Simulation summary

- U6Fe16Si7 in Fm-3m: r²SCAN saturation magnetic polarisation J_s 0.56 T, P(E_F) -31 %
- CeGePt in Pmmn: r²SCAN saturation magnetic polarisation J_s 0.085 T, P(E_F) 43 %
- As2BaMnRu in I-4m2: r²SCAN saturation magnetic polarisation J_s 0.28 T, P(E_F) 7 %
- Fe4Ni3 in P6/mmm: r²SCAN saturation magnetic polarisation J_s 1.94 T, P(E_F) -44 %
- Ca2NpRb3S6 in C2/m: r²SCAN+rVV10 saturation magnetic polarisation J_s 0.071 T
- IrTi2V in Fm-3m: r²SCAN saturation magnetic polarisation J_s 0.37 T, P(E_F) -83 %
- Ba6In2Zn in P42/mnm: r²SCAN saturation magnetic polarisation J_s 0.008 T, P(E_F) 25 %
- KPuTeS in R3m: r²SCAN+rVV10 saturation magnetic polarisation J_s 0.47 T
- Cl6Cs2RbRu in Fm-3m: r²SCAN+rVV10 saturation magnetic polarisation J_s 0.037 T
- Cl4F2In2Np in C2/m: r²SCAN+rVV10 saturation magnetic polarisation J_s 0.15 T
- CrKO5P2S2 in C2: r²SCAN saturation magnetic polarisation J_s 0.17 T
- AmC2O6Rb in C2/c: r²SCAN saturation magnetic polarisation J_s 0.49 T
- Mn2O7RaY2 in I4/mmm: r²SCAN+U saturation magnetic polarisation J_s 0.61 T, P(E_F) 100 %
- CeCl6Pu in P-6: r²SCAN+U saturation magnetic polarisation J_s 0.34 T
- Cl18K2MnNb6 in R-3: r²SCAN+U saturation magnetic polarisation J_s 0.093 T
- CePPd in P63/mmc: r²SCAN saturation magnetic polarisation J_s 0.19 T, P(E_F) 61 %